Computed values

HfSnS₂Te₂ (Imma, No. 74), -1.2% (001) biaxial strain; SCAN; computed band gap: 0.00 eV
In3Ga3NP4As (P1), +1.5% biaxial strain in the (010) plane, other dimensions held; PBEsol (remark: doubtful: the gap is so narrow that the bands may be crossed or inverted); computed band gap: 0.12 eV
Co₅Fe₃ (Cmmm, No. 65); WC; computed band gap: 0.00 eV
CaP₄ (P2₁/c, No. 14); HSE06; computed band gap: 1.12 eV
SrNiH₆ (R-3m, No. 166); r²SCAN+rVV10; computed band gap: 2.41 eV
A-type Gd₂O₃, +1.8% [11-20]/[1-100] shear strain; HSE06 (remark: doubtful: the k-points may have missed a band edge, or a crossing of bands); computed band gap: 5.50 eV; vs measured: unstrained Gd2O3 (Ia-3): band gap = 5.2 eV
PdPtSe2O6 (P-1), -3% uniaxial strain along [001], other dimensions held; B1WC; computed band gap: 2.33 eV
La3AsS3 (P21/m), -0.8% uniaxial strain along [001]; HSE06; computed band gap: 0.78 eV
YZnPb (P63/mmc); HSE06; computed band gap: 0.00 eV
ZrNi₄Au₄ (I4/mmm, No. 139); PBEsol; computed band gap: 0.00 eV
Cs₂SnCl₂At₂ (I4/mmm, No. 139), at 0.5 GPa; PBEsol; computed band gap: 1.24 eV
PtS2F2 (C2/m), at 1.5 GPa; HSE06; computed band gap: 0.00 eV
Pt₆Te₅S (R32, No. 155); HSE06; computed band gap: 0.00 eV
ZrTiSi₄ (P-1, No. 2), +4.5% [100]/[010] shear strain; N12-SX; computed band gap: 0.00 eV
HfAlNbN₃ (P3m1, No. 156); WC; computed band gap: 0.00 eV
Cu₂SnGeS₆ (R3, No. 146); LDA; computed band gap: 0.00 eV
CaTi₂O₅ (P-1, No. 2); SCAN; computed band gap: 3.24 eV
AlSc₄N₅ (I4/m, No. 87); WC; computed band gap: 0.23 eV
kyanite (Al₂SiO₅), -1% (001) biaxial strain; PBEsol (remark: doubtful: a label or description may not fit the structure that was computed); computed band gap: 5.64 eV; vs measured: unstrained Al2SiO5 (kyanite, P-1): band gap = 9.4 eV (300 K, normal-incidence specular reflectance)
Ag2WBr6 (R-3), -0.75% biaxial strain in the (0001) plane; LDA; computed band gap: 0.00 eV
MgZn6S6Se (R3m), +2% biaxial strain in the (0001) plane, other dimensions held; PBEsol; computed band gap: 1.48 eV
C₄H₁₂F₄O₂Se₂Sn₂ (P-1, No. 2); HSE06+D3(BJ); computed band gap: 4.74 eV
Ba₂GeO₂S₂ (P2₁/m, No. 11); PBEsol; computed band gap: 2.66 eV
Ir8Ag (I4/mmm); LDA; computed band gap: 0.00 eV